First-principles data

Compound; Space group; Method; Result
Cs₂LiScBr₆; R3̄m; r²SCAN+rVV10; "mean Bader charge (Cs) 0.86 e; mean Bader charge (Li) 0.91 e; mean Bader charge (Sc) 1.92 e; mean Bader charge (Br) -0.76 e"
Fe₃CoPd₄; C2/m; r2SCAN meta-GGA; "mean Bader charge (Fe) 0.61 e; mean Bader charge (Co) 0.30 e; mean Bader charge (Pd) -0.54 e"
C9H10N2O4; P-1; r²SCAN+rVV10; "mean Bader charge (C) 0.31 e; mean Bader charge (H) 0.16 e; mean Bader charge (O) -0.88 e; mean Bader charge (N) -0.48 e"
Ta₆NiRh₅; Immm; r2SCAN meta-GGA; "mean Bader charge (Ta) 1.03 e; mean Bader charge (Ni) -0.66 e; mean Bader charge (Rh) -1.10 e"
Mg₂Pd₂In; Fdd2; r2SCAN meta-GGA; "mean Bader charge (Mg) 1.56 e; mean Bader charge (Pd) -1.40 e; mean Bader charge (In) -0.33 e"
Y₅SnS₄; I4/m; r2SCAN meta-GGA; "mean Bader charge (Y) 1.74 e; mean Bader charge (Sn) -2.02 e; mean Bader charge (S) -1.67 e"
MoCo2; Cmcm; r2SCAN meta-GGA; "mean Bader charge (Mo) 0.48 e; mean Bader charge (Co) -0.24 e"
Ni₂AuSe₄; P1̄; r2SCAN meta-GGA; "mean Bader charge (Ni) 0.44 e; mean Bader charge (Au) 0.15 e; mean Bader charge (Se) -0.26 e"
BaLaCu₂Si₂; P3̄m1; r2SCAN meta-GGA; "mean Bader charge (Ba) 1.24 e; mean Bader charge (La) 1.56 e; mean Bader charge (Cu) -0.49 e; mean Bader charge (Si) -0.91 e"
C₉H₁₂N₂O; P2₁; r²SCAN+rVV10; "mean Bader charge (C) 0.23 e; mean Bader charge (H) 0.14 e; mean Bader charge (O) -1.26 e; mean Bader charge (N) -1.29 e"
Ag₂SnTe₂Se; Cmc2₁; r²SCAN+rVV10; "mean Bader charge (Ag) 0.19 e; mean Bader charge (Sn) 0.98 e; mean Bader charge (Te) -0.35 e; mean Bader charge (Se) -0.67 e"
Ti₅ZnAl₃; P6₃/mcm; r2SCAN meta-GGA; "mean Bader charge (Ti) 0.83 e; mean Bader charge (Zn) -0.67 e; mean Bader charge (Al) -1.16 e"
ScFe₆Ge₄; R3̄m; r2SCAN meta-GGA; "mean Bader charge (Sc) 1.51 e; mean Bader charge (Fe) 0.21 e; mean Bader charge (Ge) -0.69 e"
Ti₂N₂S; P6₃/mmc; r2SCAN meta-GGA; "mean Bader charge (Ti) 2.03 e; mean Bader charge (N) -1.47 e; mean Bader charge (S) -1.11 e"
CrMnPt₆; P4/mmm; r2SCAN meta-GGA; "mean Bader charge (Cr) 1.19 e; mean Bader charge (Mn) 1.12 e; mean Bader charge (Pt) -0.39 e"
C₆H₄AgNO₂; P2₁/c; r²SCAN+rVV10; "mean Bader charge (Ag) 0.63 e; mean Bader charge (C) 0.45 e; mean Bader charge (O) -1.24 e; mean Bader charge (N) -1.30 e; mean Bader charge (H) 0.11 e"
Hf₂ReRh; Fm3̄m; r2SCAN meta-GGA; "mean Bader charge (Hf) 1.58 e; mean Bader charge (Re) -1.72 e; mean Bader charge (Rh) -1.43 e"
Ra₂CaC₆O₆N₆; R3̄; r2SCAN meta-GGA; "mean Bader charge (Ra) 1.71 e; mean Bader charge (Ca) 1.66 e; mean Bader charge (C) 1.83 e; mean Bader charge (O) -1.34 e; mean Bader charge (N) -1.34 e"
FrCoAmSe₃; Cmcm; r²SCAN+rVV10; "mean Bader charge (Fr) 0.81 e; mean Bader charge (Co) 0.70 e; mean Bader charge (Am) 1.61 e; mean Bader charge (Se) -1.04 e"
SrSe; P6₃/mmc; r²SCAN+rVV10; "mean Bader charge (Sr) 1.50 e; mean Bader charge (Se) -1.50 e"
BaNiCuAs₂; I4̄m2; r2SCAN meta-GGA; "mean Bader charge (Ba) 1.32 e; mean Bader charge (Ni) 0.06 e; mean Bader charge (Cu) 0.16 e; mean Bader charge (As) -0.77 e"
Ca₃SiN₃F; C2/c; r2SCAN meta-GGA; "mean Bader charge (Ca) 1.50 e; mean Bader charge (Si) 3.13 e; mean Bader charge (N) -2.25 e; mean Bader charge (F) -0.89 e"
CsSbF6; R-3; r2SCAN meta-GGA; "mean Bader charge (Cs) 0.96 e; mean Bader charge (Sb) 3.40 e; mean Bader charge (F) -0.73 e"
Y₂PdGeSi; C2/m; r2SCAN meta-GGA; "mean Bader charge (Y) 1.61 e; mean Bader charge (Pd) -1.06 e; mean Bader charge (Ge) -1.58 e; mean Bader charge (Si) -0.59 e"